Simulation summary

| formula | symmetry | system | theory | remark | result |
|---|---|---|---|---|---|
| W₃Al₈(100) surface | C2/m | 4.5 Å film | DFT (r2SCAN) | - | density of states N(E) averaged over approximately EF ± 0.2 eV 0.523 states/eV per atom |
| CoPtPdNi(100) surface | I4̄m2 | 7.5 Å film | hybrid DFT (HSE06) | - | density of states N(E) averaged over approximately EF ± 0.2 eV 0.304 states/eV per atom; spin polarisation near the Fermi level -30.22 %; max. atomic spin moment ms 2.537 Bohr magnetons |
| ordered Ta₀.₅Nb₀.₅W | P4/mmm | - | vdW-DF3-opt1 | - | density of states N(E) averaged over approximately EF ± 0.2 eV 0.691 states/eV per atom; mean magnitude of the group velocity on the Fermi surface 6.603 10⁵ m/s |
| NbRh₈(110) surface | I4/mmm | 11.4 Å film | DFT-LDA | - | density of states N(E) averaged over approximately EF ± 0.2 eV 1.382 states/eV per atom |
| Co₂Ge₃(010) surface | C2/c | 4.9 Å film | DFT (PBEsol) | - | density of states N(E) averaged over approximately EF ± 0.2 eV 0.550 states/eV per atom |
| Fe₂Pt₂PdNi₂ | C2/m | - | DFT (PBEsol) | - | density of states N(E) averaged over approximately EF ± 0.2 eV 0.903 states/eV per atom; spin polarisation near the Fermi level -50.63 %; max. atomic spin moment ms 2.850 Bohr magnetons |
| ordered Mg₂In₂.₅Ga₀.₅ | - | (001) surface slab, about 14 Å thick (on the ordered crystal's own axes) | DFT-LDA | doubtful | density of states N(E) averaged over approximately EF ± 0.2 eV 0.379 states/eV per atom |
| ordered CoGe₀.₂Si₀.₈(110) surface | P4/m | 18.1 Å film | hybrid DFT (HSE06) | - | density of states N(E) averaged over approximately EF ± 0.2 eV 0.184 states/eV per atom |
| silicon monotelluride | R3̄m | - | rev-vdW-DF2 | - | density of states N(E) averaged over approximately EF ± 0.2 eV 0.108 states/eV per atom |
| ZrIrGa₂(010) surface | Cmcm | 9.7 Å film | HSE12s | - | density of states N(E) averaged over approximately EF ± 0.2 eV 0.556 states/eV per atom |
| YIrSi₃(100) surface | I4mm | 6.2 Å film | DFT-LDA | - | density of states N(E) averaged over approximately EF ± 0.2 eV 0.409 states/eV per atom |
| TaTi₂SiC₄ | P3m1 | - | AM05 | - | density of states N(E) averaged over approximately EF ± 0.2 eV 0.288 states/eV per atom |
| IrAlO4 | Cmmm | - | r2SCAN-L | - | density of states N(E) averaged over approximately EF ± 0.2 eV 0.418 states/eV per atom |
| alpha-titanium(101̄1) surface | P6₃/mmc | 15.4 Å film | DFT-LDA | - | density of states N(E) averaged over approximately EF ± 0.2 eV 1.568 states/eV per atom |
| Ti₄Ta₂C₅(110) surface | C2/m | 13.3 Å film | hybrid DFT (HSE06) | - | density of states N(E) averaged over approximately EF ± 0.2 eV 0.268 states/eV per atom |
| TaMoS3Se | Cm | sheet, 1 layer | HISS | - | density of states N(E) averaged over approximately EF ± 0.2 eV 0.288 states/eV per atom |